crystal  case  theory  remark  result
aqueous-phase scission of the tin–oxygen bond in Sn(OH)3-OSn(OH)3 (a molecular model for SnO2) by H3PO4  4 additional explicit water molecules, 1 M etchant, pathway in which the metal first binds the incoming group  ωB97M-V/C-PCM//B3LYP-D4  this method missed its lab check; no saddle was found, so a constrained structure stands in for it; includes the metal's uptake of water; the metal may hold too few waters; forms with a further bridge, which can be much lower, were left out  ΔG of TS2 vs. separated reactants (Sn–O cleavage, 25 °C) -76.5 kJ/mol
Ge–O bond breaking by H3PO4(aq) in the oxide of SiGe modeled as a Ge(OH)3-OSiH3 cluster  with 2 extra explicit water molecules and 1 M etchant, via an associative route  r2SCAN-D4/SMD//B3LYP-D4  this method missed its lab check; in ωB97M-V/SMD it lies below a neighboring minimum, so is no barrier from that side  ΔG(separated reactants → TS2) at 25 °C (H transfer) 23.0 kJ/mol
aqueous cleavage of the Si-C bond of SiH-CH2 at a corner of the cage Si4(CH2)6, whose other corners bear H (a cluster model of SiC) by acid hydrolysis with H3O⁺  dissociative mechanism, 3 additional explicit waters, etchant concentration 1 mol/L  ωB97M-V/SMD//B3LYP-D4  this method missed its lab check; in ωB97M-V/SMD it lies below a neighboring minimum, so is no barrier from that side; probably too high, as the hydronium must stay beside the bond  Gibbs energy of the second transition state relative to the separated reactants (Si-C breaks, 25 °C) 160.4 kJ/mol
aqueous cleavage of the Si-O bond of Si-OH at a bridgehead of the cage Si(OSiH2O)3SiH (a cluster model of SiO2) by H3PO4  with 3 extra explicit water molecules and 1 M etchant, via an associative route  PBE0-D3(BJ)/SMD//B3LYP-D4  this method missed its lab check; in ωB97M-V/SMD it lies below a neighboring minimum, so is no barrier from that side  ΔG(separated reactants → TS2) at 25 °C (H transfer) 55.7 kJ/mol
Si(CH3)(OH)2–CH3 + HF (aqueous Si–C cleavage, low-k organosilicate cluster model)  dissociative mechanism, 3 additional explicit waters, etchant concentration 1 mol/L  PBE0-D3(BJ)/SMD//B3LYP-D4  this method missed its lab check; no saddle was found, so a constrained structure stands in for it  Gibbs free energy of TS2 (Si–F bond formation and 2 H transfers) relative to the separated reactants at 25 °C 121.7 kJ/mol
aqueous cleavage of the Ge-Ge bond of Ge(OH)-Ge at a corner of a ten-atom cage cut from germanium and capped with H, as on a (111) face (a cluster model of germanium) by water  pure water, 3 explicit water molecules added, via the associative pathway  ωB97M-V/C-PCM//B3LYP-D4  this method missed its lab check; no saddle was found, so a constrained structure stands in for it; in ωB97M-V/SMD it lies below a neighboring minimum, so is no barrier from that side  free energy of the second transition state (Ge–Ge bond breaking) with respect to the isolated reactants at 25 °C 139.9 kJ/mol
aqueous cleavage of the Si-O bond of Si(OH)2-O in the ring Si(OH)2O(SiH2O)3 (a cluster model of SiO2) by HF2⁻ with NH4⁺  3 additional explicit water molecules, 1 M preassociated etchant, associative pathway  ωB97M-V/SMD//B3LYP-D4  this method missed its lab check; in ωB97M-V/SMD it lies below a neighboring minimum, so is no barrier from that side  ΔG(separated reactants → TS2) at 25 °C (H transfer) 36.7 kJ/mol
aqueous reaction Si(OH)3-OH + HF2⁻ (Si–O bond scission)  with 4 extra explicit water molecules and 1 M etchant, via an associative route  PBE0-D3(BJ)/SMD//B3LYP-D4  this method missed its lab check; in ωB97M-V/SMD it lies below a neighboring minimum, so is no barrier from that side  ΔG(separated reactants → TS2) at 25 °C (H transfer) 31.3 kJ/mol
aqueous etching reaction in which HF acts with H3PO4 to split the Si–N bond of Si(NH2)2(OH)-NH2 (a model cluster for Si3N4)  3 additional explicit water molecules, 1 M preassociated etchant, associative pathway  LC-ωPBE-D3(BJ)/SMD//B3LYP-D4  this method missed its lab check; in ωB97M-V/SMD it lies below a neighboring minimum, so is no barrier from that side  Gibbs free energy of TS2 (2 H transfers) relative to the separated reactants at 25 °C -38.6 kJ/mol; Gibbs energy ΔG of transition state 3 (hydrogen transfer step) with respect to infinitely separated reactants at 25 °C -83.1 kJ/mol; ΔG‡ of TS5 measured from the separated reactants (2 H transfers, 25 °C) -110.9 kJ/mol
Ge–O bond cleavage in Ge(OGeH3)2(OH)-OGeH3 (a cluster model of GeO2) by HF2⁻ in aqueous solution  with 3 extra explicit water molecules and 1 M etchant, via an associative route  r2SCAN-D4/SMD//B3LYP-D4  this method missed its lab check; the vibrations don't confirm a saddle  ΔG(separated reactants → TS2) at 25 °C (H transfer) 7.8 kJ/mol
neutral aqueous hydrolysis of Si(OH)3-F at the Si–F bond  pure water, 2 explicit water molecules added, via the associative pathway  LC-ωPBE-D3(BJ)/SMD//B3LYP-D4  this method missed its lab check; in ωB97M-V/SMD it lies below a neighboring minimum, so is no barrier from that side  Gibbs free energy of TS2 (2 H transfers) relative to the separated reactants at 25 °C 60.9 kJ/mol
aqueous scission of the germanium–oxygen bond in Ge(SiH3)3-OH (a molecular model for SiGe) by HF in the presence of H3O⁺  3 additional explicit water molecules, 1 M preassociated etchant, associative pathway  PBE0-D3(BJ)/SMD//B3LYP-D4  this method missed its lab check; in ωB97M-V/SMD it lies below a neighboring minimum, so is no barrier from that side  ΔG(separated reactants → TS2) at 25 °C (H transfer) 15.2 kJ/mol
Si–Ge bond cleavage in Si(OH)3-Ge(SiH3)3 (a cluster model of SiGe) by HF2⁻ in aqueous solution  with 3 extra explicit water molecules and 1 M etchant, via an associative route  LC-ωPBE-D3(BJ)/SMD//B3LYP-D4  this method missed its lab check; in ωB97M-V/SMD it lies below a neighboring minimum, so is no barrier from that side  ΔG of TS2 vs. separated reactants (Si–Ge cleavage, 25 °C) 44.7 kJ/mol
aqueous-phase hydrolysis of the Si-O linkage by H3O⁺ in the Si(OH)2F-OSi(OH)3 cluster representing SiO2  with 4 extra explicit water molecules and 1 M etchant, via an associative route  ωB97M-V/C-PCM//B3LYP-D4  this method missed its lab check; in ωB97M-V/SMD it lies below a neighboring minimum, so is no barrier from that side; probably too high, as the hydronium must stay beside the bond  ΔG(separated reactants → TS2) at 25 °C (H transfer) 53.7 kJ/mol
aqueous cleavage of the Si-O bond of Si(OH)2-O in the ring Si(OH)2O(SiH2O)3 (a cluster model of SiO2) by HF with H3PO4  3 additional explicit water molecules, 1 M preassociated etchant, associative pathway  r2SCAN-D4/SMD//B3LYP-D4  this method missed its lab check; in ωB97M-V/SMD it lies below a neighboring minimum, so is no barrier from that side  G_rel of transition state 2 (H transfer and Si–O bond rupture, 25 °C, zero at the isolated reactants) 37.5 kJ/mol
the aqueous cleavage of the Ga-As bond of Ga(OH)2(H2O)-AsH2 (a cluster model of GaAs) by water  3 further explicit waters, in pure water, hydrolysis  ωB97M-V/SMD//B3LYP-D4  this method missed its lab check; in ωB97M-V/SMD it lies below a neighboring minimum, so is no barrier from that side; includes the metal's uptake of water; the metal may hold too few waters  ΔG of TS2 vs. separated reactants (Ga–As cleavage, 25 °C) 23.6 kJ/mol
HCl-induced Ti–N bond rupture in the oxidized titanium nitride surface model Ti(OH)3-NHTi(OH)3 under aqueous conditions  3 extra explicit H2O, [preassociated etchant] = 1 M, via initial coordination of the entering group to the metal  r2SCAN-D4/SMD//B3LYP-D4  this method missed its lab check; no saddle was found, so a constrained structure stands in for it; includes the metal's uptake of water; the metal may hold too few waters; forms with a further bridge, which can be much lower, were left out  ΔG of TS2 vs. separated reactants (Ti–N cleavage, 25 °C) -35.6 kJ/mol
hydrolytic Si–N scission mediated by aqueous NH3 in a Si(NH2)(OH)2-NH2 cluster representing silicon nitride  with 3 extra explicit water molecules and 1 M etchant, via an associative route  ωB97M-V/C-PCM//B3LYP-D4  this method missed its lab check; in ωB97M-V/SMD it lies below a neighboring minimum, so is no barrier from that side  ΔG(separated reactants → TS2) at 25 °C (H transfer) 25.2 kJ/mol
HF-induced Sn–N bond rupture in the oxidized tin nitride surface model SnF3-NHSn(OH)3 under aqueous conditions  3 additional explicit water molecules, 1 M etchant, pathway in which the metal first binds the incoming group  PBE0-D3(BJ)/SMD//B3LYP-D4  this method missed its lab check; no saddle was found, so a constrained structure stands in for it; includes the metal's uptake of water; the metal may hold too few waters; forms with a further bridge, which can be much lower, were left out  ΔG of TS2 vs. separated reactants (Sn–N cleavage, 25 °C) -78.2 kJ/mol
wet-etch step in which HF2⁻(aq) breaks the Si-Si bond of Si(OH)3-Si(GeH3)3 (cluster model of SiGe)  with 3 extra explicit water molecules and 1 M etchant, via an associative route  LC-ωPBE-D3(BJ)/SMD//B3LYP-D4  this method missed its lab check; the vibrations don't confirm a saddle  free energy of the second transition state (Si–Si bond breaking) with respect to the isolated reactants at 25 °C 59.6 kJ/mol
the aqueous cleavage of the Si-O bond of Si(OSiH3)2F-OSiH3 (a cluster model of SiO2) by NH2OH (by its O)  3 further explicit waters, etchant at 1 mol/L, associative path  ωB97M-V/C-PCM//B3LYP-D4  this method missed its lab check; in ωB97M-V/SMD it lies below a neighboring minimum, so is no barrier from that side  ΔG(separated reactants → TS2) at 25 °C (H transfer) 81.8 kJ/mol; ΔG(TS3, Si–O cleavage) vs. separated reactants at 25 °C 78.2 kJ/mol
Ge–O bond-breaking reaction in acid hydrolysis of SiGe oxide with H3O⁺(aq), modeled by the Ge(OH)3-OSiH3 cluster  no added explicit water, 1 mol L⁻¹ etchant, associative reaction path  PBE0-D3(BJ)/SMD//B3LYP-D4  this method missed its lab check; the vibrations don't confirm a saddle; with so few waters the separated reactants lie too high, so the etchant seems too reactive  ΔG of TS2 vs. separated reactants (Ge–O cleavage, 25 °C) 42.5 kJ/mol
the aqueous cleavage of the Si-O bond of Si(OH)2-O in the ring Si(OH)2O(SiH2O) (a cluster model of strained SiO2) by HF with H3PO4  3 further explicit waters, etchant at 1 mol/L, its parts already together, associative path  ωB97M-V/SMD//B3LYP-D4  this method missed its lab check; in ωB97M-V/SMD it lies below a neighboring minimum, so is no barrier from that side  G_rel of transition state 2 (H transfer and Si–O bond rupture, 25 °C, zero at the isolated reactants) -21.3 kJ/mol
cleavage of the Si–O bond of Si(OSiH3)(CH3)2–OSiH3, a molecular model of a low-κ organosilicate dielectric, by HF together with HCl in water  3 additional explicit water molecules, 1 M preassociated etchant, associative pathway  r2SCAN-D4/SMD//B3LYP-D4  this method missed its lab check; in ωB97M-V/SMD it lies below a neighboring minimum, so is no barrier from that side  ΔG of TS2 vs. separated reactants (Si–O cleavage, 25 °C) 75.5 kJ/mol
the aqueous cleavage of the Si-N bond of Si(NH2)2F-N(SiH3)2 (a cluster model of silicon nitride) by water (helped by NH3)  3 further explicit waters, etchant at 1 mol/L, associative path  PBE0-D3(BJ)/SMD//B3LYP-D4  this method missed its lab check; in ωB97M-V/SMD it lies below a neighboring minimum, so is no barrier from that side  ΔG(separated reactants → TS2) at 25 °C (H transfer) 28.3 kJ/mol; Gibbs energy ΔG of transition state 3 (hydrogen transfer step) with respect to infinitely separated reactants at 25 °C 13.6 kJ/mol; ΔG(TS4) vs. separated reactants (H transfer, 25 °C) 23.7 kJ/mol; Gibbs free energy of TS6 relative to separated reactants (H transfer, 25 °C) 26.1 kJ/mol
reaction of H2O2 with Sc(OH)2(H2O)–OSc(OH)2(H2O) (model compound for Sc2O3) in water that cleaves the Sc–O linkage but not the reagent's O–O bond  3 additional explicit water molecules, 1 M etchant, pathway in which the metal first binds the incoming group  ωB97M-V/C-PCM//B3LYP-D4  this method missed its lab check; in ωB97M-V/SMD it lies below a neighboring minimum, so is no barrier from that side; includes the metal's uptake of water; the metal may hold too few waters; forms with a further bridge, which can be much lower, were left out  ΔG(separated reactants → TS2) at 25 °C (H transfer) -112.4 kJ/mol
the aqueous cleavage of the Si-F bond of Si(SiH3)3-F (a cluster model of silicon after a halogen's etch) by water  2 further explicit waters, in pure water, associative path  ωB97M-V/C-PCM//B3LYP-D4  this method missed its lab check; in ωB97M-V/SMD it lies below a neighboring minimum, so is no barrier from that side  ΔG(separated reactants → TS2) at 25 °C (H transfer) 79.9 kJ/mol
reaction of H2O2 with Sn(OH)F2–OSn(OH)3 (model compound for SnO2) in water that cleaves the Sn–O linkage but not the reagent's O–O bond  3 additional explicit water molecules, 1 M etchant, pathway in which the metal first binds the incoming group  ωB97M-V/SMD//B3LYP-D4  this method missed its lab check; no saddle was found, so a constrained structure stands in for it; includes the metal's uptake of water; the metal may hold too few waters; forms with a further bridge, which can be much lower, were left out  G_rel of transition state 2 (H transfer and Sn–O bond rupture, 25 °C, zero at the isolated reactants) -75.3 kJ/mol
OH⁻(aq) with N(CH3)4⁺(aq) cleaving the Si-Si bond of SiH2-Si on an edge of a ten-atom silicon cluster capped with H modelling a (100) surface  3 additional explicit water molecules, 1 M preassociated etchant, associative pathway  ωB97M-V/SMD//B3LYP-D4  this method missed its lab check; no saddle was found, so a constrained structure stands in for it  free energy of the second transition state (Si–Si bond breaking) with respect to the isolated reactants at 25 °C 23.2 kJ/mol
Al–As bond cleavage in AlCl2(H2O)-AsH2 (a cluster model of AlAs) by OH⁻ in aqueous solution  extra explicit H2O: 3, etchant: 1 mol/L, reaction type: hydrolysis  LC-ωPBE-D3(BJ)/SMD//B3LYP-D4  this method missed its lab check; in ωB97M-V/SMD it lies below a neighboring minimum, so is no barrier from that side; includes the metal's uptake of water; the metal may hold too few waters  ΔG(separated reactants → TS2) at 25 °C (H transfer) -58.9 kJ/mol
Si–O bond scission in Si(OSiH3)2(CH3)–OSiH3 (low-k SiCOH cluster model) by HF together with H3O⁺ in water  3 additional explicit water molecules, 1 M preassociated etchant, associative pathway  PBE0-D3(BJ)/SMD//B3LYP-D4  this method missed its lab check; in ωB97M-V/SMD it lies below a neighboring minimum, so is no barrier from that side  ΔG(separated reactants → TS2) at 25 °C (H transfer) 81.8 kJ/mol; ΔG(TS3, Si–O cleavage) vs. separated reactants at 25 °C 65.2 kJ/mol
the aqueous cleavage of the Zr-N bond of ZrF3-NHZr(OH)3 (a cluster model of the oxidised surface of a nitride of Zr) by HF2⁻  3 further explicit waters, etchant at 1 mol/L, a path on which the metal first binds the new group  PBE0-D3(BJ)/SMD//B3LYP-D4  this method missed its lab check; includes the metal's uptake of water; the metal may hold too few waters; forms with a further bridge, which can be much lower, were left out  Gibbs free energy change ΔG on going from the separated reactants to the second TS (Zr–F bond formation) at 25 °C -149.2 kJ/mol